Simulation summary

1. BaPb2P2O8 in R3m: OFR2 formation energy -2.3 eV atom⁻¹
2. SiH8 in I-4m2: r2SCAN+D3(BJ) (remark: doubtful) directionally averaged hole effective mass (harmonic mean) 3.254 m_e
3. PtCuF4 in Immm: WC density of states within about 0.2 eV of the Fermi energy 0.845 states/eV per atom
4. Al2TeS4 in C2/m, lattice fixed to that of In2TeS4: HSE06+D3 computed bandgap 2.2 eV
5. MgIr2Sn2 in P4/nmm: HSE12s (remark: doubtful) density of states within about 0.2 eV of the Fermi energy 0.270 states/eV per atom
6. Sr2Mo2NO5 in P4/mmm: HSE mean atomic volume 12 Å³/atom
7. FeNbF6 in Fm-3m, at 1.5 GPa: GGA-PBEsol density of states within about 0.2 eV of the Fermi energy 0.579 states/eV per atom, near-E_F spin polarization -100 %, maximum atom-resolved spin moment 3.494 μ_B
8. Ti3TaMn4 in C2/m: HSE density of states within about 0.4 eV of the Fermi energy 0.917 states/eV per atom
9. N in Pa-3: rev-vdW-DF2 mean atomic volume 21 Å³/atom
10. Fe5Sn in P4/mmm: PET-OMat-S (machine-learned potential) lowest ω_opt(Γ) (< 0 if imaginary) 108.8 cm-1
11. Sc2MnCuC in P4/mmm: r²SCAN (remark: not the ground state; doubtful) bulk modulus B_0 105 GPa
12. ZnAlNSe in R3m: optPBE-vdW formation energy -0.6 eV atom⁻¹
13. HgCdSeTe in Pmn2_1: Stillinger-Weber (force field) bulk modulus B_0 47 GPa
14. Ca4Sn2S3O5 in Pm, +1% biaxial strain parallel to (001), zero out-of-plane strain: GGA-PBEsol computed lowest direct band-gap energy E_dir 0.747 eV
15. In3GaN4 in R-3m: DFT-LDA computed lowest direct band-gap energy E_dir 0.407 eV
16. cubic NiP2 in Pa-3: r²SCAN bulk modulus B_0 157 GPa
17. Co2Se3 in P2_1/m, uniaxially strained by -0.5% along [001]: PBEsol+DMFT largest long-lived d-shell local moment in the paramagnetic state 0.159 μ_B, largest unscreened (instantaneous) d-shell local moment 1.368 μ_B, mass enhancement factor 1.282
18. Mg2PbSe2Te in Cmc2_1, lattice fixed to that of Mg2CdSe2Te: PBE0 computed bandgap 2.9 eV
19. Fr2AsOF5 in I4mm: HISS average electron effective mass 0.55 m_e
20. ScPt5As in P4/mmm: r²SCAN C33 289.7 GPa, C44 75.27 GPa, Voigt-Reuss-Hill Poisson ratio ν_VRH 0.337, longitudinal acoustic velocity (polycrystalline average) 4.404 km s⁻¹, transverse sound velocity v_t of the polycrystalline aggregate 2.186 km s⁻¹, Debye temperature from elastic constants 288.3 K
21. V2GeO6 in C2/m, no spin: GGA-PBEsol mean atomic volume 10 Å³/atom
22. Mn2RuPd6 in Fmmm: SevenNet-0 (machine-learned potential) bulk modulus B_0 93 GPa
23. BaHgZn2 in R3m: GGA-PBEsol density of states within about 0.2 eV of the Fermi energy 0.747 states/eV per atom, mean Fermi velocity ⟨v_F⟩ 4.244 10⁵ m/s, arithmetic mean of the Voigt and Reuss shear moduli 15.67 GPa, VRH Young's modulus 41.89 GPa, C11 78.72 GPa, C12 32.34 GPa
24. BaCaAsBr in R-3m: r²SCAN formation energy -1.9 eV atom⁻¹